r2SCAN gives GdCuO2 (R-3m) (at 600 K) a 50% thermal conductivity accumulation frequency at 100 nm grain size of 58 cm⁻¹ and a 90% thermal conductivity accumulation frequency at 100 nm grain size of 153 cm⁻¹. HSE06 + SOC gives tetragonal La3Ga4Cl (#140) an undoped conductivity σ divided by scattering time τ at 300 K of 160 ×10¹⁸ per Ω m s, an undoped conductivity σ divided by scattering time τ at 600 K of 160 ×10¹⁸ per Ω m s and an undoped conductivity σ divided by scattering time τ at 900 K of 150 ×10¹⁸ per Ω m s. HSE06 + SOC gives CB electrons in orthorhombic Cs2SnAs2 (#72) a Seebeck coefficient at 300 K and a carrier concentration of 1e+18 cm⁻³ of -502 μV K⁻¹, a Seebeck coefficient at 300 K and a carrier concentration of 1e+19 cm⁻³ of -333 μV K⁻¹, a Seebeck coefficient at 300 K and a carrier concentration of 1e+20 cm⁻³ of -219 μV K⁻¹ and a Seebeck coefficient at 300 K and a carrier concentration of 1e+21 cm⁻³ of -89 μV K⁻¹. r2SCAN+rVV10 predicts that orthorhombic BaMgS2 (#62) (remark: without LO-TO splitting) has an ω_max(Γ) of 426 cm⁻¹. r2SCAN+U gives Mg2NiO4 (Imma) (at 600 K) a phonon thermal conductivity along the a axis of 17 W/m-K, a lattice thermal conductivity κl in the b direction of 12 W/m-K and a κL along c of 12 W/m-K. HSE06 gives hexagonal TbIr3B2 (#191) a Seebeck coefficient along a at zero doping and T = 300 K of -4 μV K⁻¹, a Seebeck coefficient along a at zero doping and T = 600 K of -8 μV K⁻¹, a Seebeck coefficient along a at zero doping and T = 900 K of -12 μV K⁻¹, a Sc (undoped, 300 K) of -6 μV K⁻¹, a Sc (undoped, 600 K) of -11 μV K⁻¹ and a Sc (undoped, 900 K) of -16 μV K⁻¹. HSE06 + SOC gives electrons in MgTi2O5 (C2/c) a Seebeck coefficient at 600 K and a carrier concentration of 1e+18 cm⁻³ of -772 μV K⁻¹, a Seebeck coefficient at 600 K and a carrier concentration of 1e+19 cm⁻³ of -573 μV K⁻¹, a Seebeck coefficient at 600 K and a carrier concentration of 1e+20 cm⁻³ of -376 μV K⁻¹ and a Seebeck coefficient at 600 K and a carrier concentration of 1e+21 cm⁻³ of -187 μV K⁻¹. HSE06 predicts that Ba2Sc2O5 (Pbam) has an electronic dielectric constant of 3.85, a refractive index n of 1.96, a birefringence δ of 0.019, a sub-bandgap reflectance of 0.105 and an electronic polarizability αe of 16.4 Å³ per formula unit. r2SCAN + SOC gives holes in LiH4IO6·H2O (P-1) a Seebeck coefficient at 900 K and a carrier concentration of 1e+18 cm⁻³ of 796 μV K⁻¹, a Seebeck coefficient at 900 K and a carrier concentration of 1e+19 cm⁻³ of 597 μV K⁻¹, a Seebeck coefficient at 900 K and a carrier concentration of 1e+20 cm⁻³ of 399 μV K⁻¹ and a Seebeck coefficient at 900 K and a carrier concentration of 1e+21 cm⁻³ of 203 μV K⁻¹. r2SCAN predicts that wurtzite ZnO (#186) has a spontaneous electric polarisation (Ps) of 84.5 μC/cm², an upper limit of the energy barrier to polarisation reversal of 59.1 meV per atom, a polar double-well depth (upper bound) of 59.1 meV per atom, an upper bound on the ideal switching field of 20.5 MV/cm and an E_nonpolar − E_polar of 59.1 meV per atom. r2SCAN+U and HSE06 predicts that MgMn2O4 (I41/amd) has an electronic dielectric constant of 4.08, an ε_ionic of 5.99, a refractive index n of 2.02, a birefringence δ of 0.242, a sub-bandgap reflectance of 0.114 and an electronic polarizability αe of 9.26 Å³ per formula unit. r2SCAN gives orthorhombic CaPdIn2 (#63) an unscreened plasma frequency of 4.9 eV, a root mean square electron velocity on the Fermi surface of 0.72 ×10⁶ m/s, a spin-summed density of states at the Fermi energy of 0.40 per eV per atom, an EPC constant λ of 0.33, a transport e-ph coupling strength (λtr) of 0.32 and a λtr-weighted median phonon energy of 11 meV. r2SCAN+U gives monoclinic BaVAs2O8 (#14) (at 300 K) a 50% thermal conductivity accumulation frequency at 100 nm grain size of 42 cm⁻¹ and a 90% thermal conductivity accumulation frequency at 100 nm grain size of 327 cm⁻¹. r2SCAN+U and HSE06 predicts that orthorhombic Y5Mo2O12 (#31) has a wavenumber ν̃ of the most intense IR line of 299 cm⁻¹, an integrated IR intensity (strongest peak) of 1870 km/mol, a total IR intensity of 18079 km/mol and a maximum polar-mode LO frequency ωLO of 796 cm⁻¹. r2SCAN predicts that hexagonal Na3Ca3GaP4 (#186) has a calculated Eg^dir of 1.14 eV. r2SCAN+U gives magnesiochromite (MgCr2O4) (at 600 K) a heat-carrier mean free path (median) of 87 nm, a median heat-carrier speed of 4.4 km/s and a median lifetime of heat-carrying phonons of 16 ps.